{"compound": "SrTiO₃ (strontium titanium oxide)", "space_group": "Amm2", "method": "DFT (PBEsol)", "computed Eg [eV]": 1.87, "lab value": "SrTiO3 (perovskite): band gap = 3.2 eV (n-type anode, band-gap light photon energy)"}
{"compound": "Si₃C", "space_group": "P4̄m2", "system": "+3.6% (001) biaxial strain", "method": "DFT (LDA)", "near-Fermi-level density of states (DOS, window half-width ≈ 0.2 eV) [states/eV per atom]": 0.084, "mean in-plane stress σ∥ (positive = tensile) [GPa]": 7.442}
{"compound": "Y₂ScGaO₆", "space_group": "R3", "method": "DFT (PBEsol)", "volume per atom [A^3/atom]": 12.4}
{"compound": "WZrS4", "space_group": "C2/m", "system": "at 3 GPa", "method": "PBE+D3(BJ)", "near-Fermi-level density of states (DOS, window half-width ≈ 0.4 eV) [states/eV per atom]": 0.530}
{"compound": "HfS₂ (hafnium disulphide)", "space_group": "P4₂/nmc", "method": "DFT (PBE)", "remark": "doubtful", "average ε∞": 11.82, "lab value": "HfS2 (CdI2 type, P-3m1): electronic permittivity = 6.2 (in the basal plane, 298 K, infrared reflectance)"}
{"compound": "ScAl₂BN₄", "space_group": "Pm", "method": "DFT (PBE)", "remark": "doubtful", "me* [m_0]": 0.35}
{"compound": "Cs₂Pb₂Cl₅Br", "space_group": "Cmmm", "method": "DFT (PBEsol)", "formation enthalpy [eV/atom]": -1.53}
{"compound": "EuHg₂Cd₂", "space_group": "P4₂/mnm", "method": "PBE+U", "magnetic moment [μB per atom]": 1.46}